Crystal & Space group & Method & Formation energy from the elements [eV/atom] \\
\hline
ScGa & Cmcm, #63 & r2SCAN meta-GGA & -0.68 \\